Simulation summary

Formula & Space group & Theory & Energy offset between the first and second valence bands [eV] \\
\hline
Br₇Na₃Th & No. 8 & r²SCAN+rVV10 & 0.06 \\
Rb$_2$SnSeS$_2$ & C2/m & r²SCAN+rVV10 & 0.09 \\